Computed values

With DFT-r2SCAN, we obtain for Ba2ZnGa3Al4 in P-4m2 a lattice parameter a of 4.512 Å and a length of lattice vector c of 11.06 Å.
With DFT-HSE06, we obtain for InGa3Al4N6P2 in Cm (remark: doubtful: it includes the strain energy of another functional's geometry) an enthalpy of mixing ΔH_mix from the Cmm2 end members Ga2Al2N3P and In2Al2N3P of 15.91 meV per atom.
Calculations on the (0 0 1) surface plane of GaMoO4F in P4/nmm (film 8.0 angstroms in thickness) with SCAN+rVV10 yield an ionization potential of 8.35 eV.
With MACE-MPA-0 (machine-learned potential), we obtain for the (100) surface of Ti8In in I4/mmm (4.4 Å film) a surface energy per unit area of 1.95 J m⁻².
Calculations on Pt5Sn in Cmmm with r²SCAN+SOC yield an electronic DOS in a window of about ±0.2 eV centered on the Fermi energy of 0.729 states/eV per atom.
Calculations on the (0 1 0) surface plane of TiIr in Cmcm (film 12.2 angstroms in thickness) with DFT-PBEsol yield an electronic DOS in a window of about ±0.4 eV centered on the Fermi energy of 0.993 states/eV per atom.
With DFT-PBEsol, we obtain for a neutral germanium vacancy (VGe) (site 4 of 5) in SnGe5 in P63mc (48-atom supercell) a theoretical energy gap between occupied and unoccupied states of 0.000 eV.
Calculations on CrFe4Al6 in Immm with DFT-PBEsol yield an electronic DOS in a window of about ±0.4 eV centered on the Fermi energy of 0.856 states/eV per atom, a spin polarization ratio near the Fermi energy of -27.96 %, a maximum local spin moment of 2.597 Bohr magnetons and an enthalpy of mixing ΔH_mix from the Immm end members Fe5Al6 and Cr5Al6 of 9.484 meV per atom.
Calculations on the (001) surface of NiVO4 in C2/m (12.0 Å film) with DFT-PBEsol (remark: doubtful) yield a work function Φ of 6.27 eV.
Calculations on a neutral Fe vacancy in Mn2FeInN in P4/mmm (30-atom cell, from the pure elements) with DFT-HSE06 (remark: doubtful: it includes the strain energy of another functional's geometry) yield a defect formation enthalpy ΔH_f of 0.04 eV.
With DFT-r2SCAN, we obtain for the (10-10) surface plane of Y3RhAl3Sn2 in P-62m (film 6.2 angstroms in thickness) a surface energy per unit area of 1.11 J m⁻².
Calculations on a neutral gallium vacancy (VGa) in La2Ir3Ga in R-3m (24-atom supercell) with r²SCAN+rVV10 yield an electronic DOS in a window of about ±0.4 eV centered on the Fermi energy of 0.528 states/eV per atom.